At the HSE06 level, CoFe10Mn in P-1, No. 2 shows a mean density of states in a window of roughly ±0.4 eV centred on EF of 0.383 states/eV per atom, a spin polarization ratio near the Fermi energy of -41.77 % and a highest spin magnetic moment among all atomic sites of 3.935 μ_B.

At the GGA-PBEsol level, AlC2Nb2Ti in P63/mmc, No. 194 (lattice fixed to that of TiMo2AlC2) shows a mean density of states in a window of roughly ±0.4 eV centred on EF of 0.261 states/eV per atom, a Hill shear modulus of 170.2 GPa, a polycrystalline Young's modulus (Hill) of 424.2 GPa, an elastic constant C11 of 498.6 GPa, an elastic constant C12 of 169.5 GPa and an elastic constant C13 of 180.5 GPa.

According to optPBE-vdW, BaGe2PdRh in F222, No. 22 (under 1.5 GPa) has a mean density of states in a window of roughly ±0.4 eV centred on EF of 0.575 states/eV per atom.

According to HSE06, Ti3TaC3 in Cmcm has a mean density of states in a window of roughly ±0.4 eV centred on EF of 0.278 states/eV per atom.

At the LDA level, ordered Sn0.25Si0.75C2 in P3m1, No. 156 shows a mean density of states in a window of roughly ±0.4 eV centred on EF of 0.100 states/eV per atom.

At the GGA-PBEsol level, Al3In3PSb5 in Pmm2, No. 25 shows a mean density of states in a window of roughly ±0.4 eV centred on EF of 0.402 states/eV per atom.

According to r²SCAN, Y2NiPtGa4Al8 in I4/mmm (remark: doubtful) has a mean density of states in a window of roughly ±0.4 eV centred on EF of 0.215 states/eV per atom.

At the GGA-PBEsol level, La2Mn4Sn4Y in Immm, No. 71 (under 6 GPa) (remark: not the ground state) shows a mean density of states in a window of roughly ±0.4 eV centred on EF of 0.982 states/eV per atom, a spin polarization ratio near the Fermi energy of -24.31 % and a highest spin magnetic moment among all atomic sites of 2.826 μ_B.

At the r2SCAN-L level, Al5Cd in Pmma, No. 51 (lattice fixed to that of Al5Zn) shows a mean density of states in a window of roughly ±0.4 eV centred on EF of 0.350 states/eV per atom.

According to r²SCAN, Mg2N3W in C2/c, No. 15 has a mean density of states in a window of roughly ±0.4 eV centred on EF of 0.132 states/eV per atom.

At the optPBE-vdW level, Ag2AuNi3Pd3Sn6 in R3, No. 146 (biaxially strained by +2% in the (10-10) plane, cell otherwise fixed) shows a mean density of states in a window of roughly ±0.4 eV centred on EF of 0.390 states/eV per atom.

At the mBEEF level, Al6NiPtTi4 in Imm2, No. 44 (biaxially strained by +1% in the (001) plane, cell otherwise fixed) shows a mean density of states in a window of roughly ±0.4 eV centred on EF of 0.674 states/eV per atom.

According to BEEF-vdW, HfNb2Pd15Si3 in Cmmm (+1.6% uniaxial strain along [010], other dimensions held) has a mean density of states in a window of roughly ±0.4 eV centred on EF of 0.662 states/eV per atom.

According to r²SCAN, Co2Ir3NiAl6 in Pm (on the lattice of Co2Cu3NiAl6) has a mean density of states in a window of roughly ±0.4 eV centred on EF of 0.259 states/eV per atom, a spin polarization ratio near the Fermi energy of 24.83 % and a highest spin magnetic moment among all atomic sites of 0.852 μ_B.

At the HSE06+D3(BJ) level, Se6TaTe2W3 in P-6m2, No. 187 shows a mean density of states in a window of roughly ±0.4 eV centred on EF of 0.214 states/eV per atom.

According to rev-vdW-DF2, CrPdSe4 in P2/m, No. 10 (collinear AFM, moments changing sign from one (001) plane to the next) has a mean density of states in a window of roughly ±0.4 eV centred on EF of 0.511 states/eV per atom, a highest spin magnetic moment among all atomic sites of 2.601 μ_B and an E − E(FM start) of 1.99 meV per Cr atom.